MgZnTe2 [R3m] by PBEsol → volume 30 Å³ per atom